Simulation summary

A (100)-oriented surface of distorted perovskite strontium hafnium sulfide (10.6-Å-thick slab) was studied in PET-OMat-S+D3(BJ) (machine-learned potential), where its surface energy equals 0.8 J/m^2.
Within hybrid DFT (HSE06), a (110)-oriented surface of FeGaV [I4mm] (6.0-Å-thick slab) (remark: doubtful: it includes the strain energy of another functional's geometry) is found to have a surface energy of 1.9 J/m^2.
Within HSE12, a (100)-oriented surface of Ir2Sn3 [C2/c] (9.9-Å-thick slab) (remark: doubtful: it includes the strain energy of another functional's geometry) is found to have a surface energy of 1.1 J/m^2.
A (101)-oriented surface of CuNb2 [I4/mcm] (9.5-Å-thick slab) was studied in DFT-PBEsol, where its surface energy equals 2.5 J/m^2.